Formula & Space group & Case & Theory & Remark & Result \\
\hline
ZrV$_{3}$C$_{4}$ & Pm$\bar{3}$m & - & GFN1-xTB (tight binding) & - & polycrystalline longitudinal elastic wave velocity v$_{l}$ 7.891 km/s; shear sound speed (polycrystalline) 4.346 km/s; θ$_{D}$ from elastic constants 678.1 K \\
Ca$_{2}$Zn$_{2}$Al & Immm & - & DFT (LDA) & - & average volume per atom 21.4 Å^3/atom \\
ScIn$_{2}$AlO$_{6}$ & C2/m & - & DD-r2SCANH & - & calculated min. direct gap 3.940 eV \\
MgBe$_{2}$Se$_{3}$ & Cc & on the lattice of MgBe2S3 & TASK & - & calculated band gap 3.64 eV \\
Hf$_{2}$ZrCN$_{2}$ & P3m1 & +3% uniaxial strain along [11-20] & SCAN+rVV10 & - & mean density of states in a window of roughly ±0.2 eV centred on E$_{F}$ 0.254 states/eV per atom; energy relative to the unstrained structure 13.85 meV atom⁻¹; uniaxial stress (tension positive) 12.40 GPa \\
InGaAl2N4 & I-42m & -2.4% biaxial strain in the (001) plane & PET-OMat-S (machine-learned potential) & without LO-TO splitting & highest phonon wavenumber at q = 0 (without LO–TO splitting) 670 cm⁻¹ \\
Ag2ZnGeS4 & Pc & - & DFT-r2SCAN & - & mean Ge-site bond distance (CN = 4) 2.232 Å \\
ScCuMnGe$_{2}$ & I$\bar{4}$m2 & - & DFT-r2SCAN & - & shear sound speed (polycrystalline) 2.648 km/s; θ$_{D}$ from elastic constants 347.8 K \\
ScTiNbAu & P4mm & - & r2SCAN+SOC & - & calculated band gap 0.00 eV \\
Au$_{3}$Ag$_{2}$In & P$\bar{6}$m2 & - & PET-OMAD-S (machine-learned potential) & - & G$_{Hill}$ 22.01 GPa; polycrystalline Young's modulus (Hill) 62.14 GPa; c$_{11}$ 137.8 GPa; c$_{12}$ 115.5 GPa; c$_{13}$ 94.79 GPa; c$_{33}$ 165.4 GPa \\
ScInS3 & P21/m & +1.5% uniaxial strain along [010] & DFT (LDA) & without LO-TO splitting & highest phonon wavenumber at q = 0 (without LO–TO splitting) 386 cm⁻¹ \\
RbCdBiF6 & P312 & - & DFT-r2SCAN & doubtful: two programs disagree under PBEsol & unit-cell parameter c 5.702 Å \\
BaSrAuSb & F$\bar{4}$3m & - & PET-MAD-S 1.6 (machine-learned potential) & - & average volume per atom 32.8 Å^3/atom \\
Ta2WMo2 & I4mm & - & DFT-HSE06 & - & calculated band gap 0.00 eV \\
Mg$_{2}$HgZn$_{3}$Te$_{6}$ & P3m1 & - & r2SCAN-L & - & calculated min. direct gap 0.903 eV \\
Y2Au3Si & R-3m & - & DFT-PBEsol & - & average volume per atom 19.4 Å^3/atom \\
BaCoSiO$_{6}$ & P312 & on the lattice of BaIrSiO6 & SevenNet-l3i5 (machine-learned potential) & - & frequency of the lowest Γ-point optical mode (negative values denote imaginary frequencies) 71.70 cm⁻¹ \\
Ti$_{3}$W$_{2}$Ru & P4/mmm & - & DFT-PBEsol & - & average volume per atom 15.0 Å^3/atom \\
YBiS$_{3}$ & P2$_{1}$/m & - & DFT-PBEsol & - & formation enthalpy -1.24 eV/atom \\
SrLiSb & P$\bar{6}$m2 & - & DFT-r2SCAN & - & orientationally averaged effective hole mass (harmonic average) 0.419 m_e \\
LaRuC$_{2}$ & Amm2 & - & DFT-HSE06 & - & mean density of states in a window of roughly ±0.2 eV centred on E$_{F}$ 0.292 states/eV per atom; average v$_{F}$ 4.816 10⁵ m/s \\
LaGaTeSe & Pmc21 & - & PET-OMat-S (machine-learned potential) & - & shear sound speed (polycrystalline) 2.230 km/s; θ$_{D}$ from elastic constants 244.7 K \\
Cs$_{2}$ScAlTe$_{4}$ & C2 & +1% biaxial strain in the (001) plane & DFT-HSE06 & - & calculated band gap 2.83 eV \\
LuScS2BrCl & Pmm2 & - & rVV10 & - & highest phonon frequency at q = 0 for the cell used in the calculation 344.8 cm⁻¹; mixing energy relative to LuScS$_{2}$Br$_{2}$ and LuScS$_{2}$Cl$_{2}$ in the Pmm2 structure 4.725 meV atom⁻¹ \\
RbKCaH$_{4}$ & I4mm & - & SevenNet-l3i5 (machine-learned potential) & - & c$_{44}$ 13.38 GPa; Poisson's ratio (Voigt–Reuss–Hill average) 0.213; polycrystalline longitudinal elastic wave velocity v$_{l}$ 4.368 km/s; shear sound speed (polycrystalline) 2.637 km/s; θ$_{D}$ from elastic constants 315.3 K \\
CdIn$_{2}$GeO$_{6}$ & R$\bar{3}$ & - & DFT-PBEsol & - & m$_{e}$* 0.16 m_e \\
AlB3N4 & P-43m & -1.5% uniaxial strain along [111] & PET-OMAD-S (machine-learned potential) & - & energy relative to the unstrained structure 3.355 meV atom⁻¹; uniaxial stress (tension positive) -10.35 GPa \\
SrCa$_{2}$Cd$_{3}$Se$_{6}$ & C2 & - & DFT-HSE06 & doubtful: it includes the strain energy of another functional's geometry & mixing energy relative to SrCa$_{5}$Se$_{6}$ and SrCd$_{5}$Se$_{6}$ in the C2/m structure 18.68 meV atom⁻¹ \\
AgZn$_{2}$I$_{5}$ & P1 & at 4.5 GPa & DFT-PBEsol & - & static k value 9.3 \\
CuAu$_{3}$F$_{8}$ & C2/m & - & r2SCAN+D3(BJ) & - & magnetic moment 0.00 Bohr magnetons per atom \\
SbB$_{3}$P$_{2}$As$_{2}$ & P3m1 & - & DFT-HSE06 & - & formation enthalpy -0.13 eV/atom \\
GaAl2N3 & P63mc & at 8 GPa & DFT-r2SCAN & - & average volume per atom 10.4 Å^3/atom \\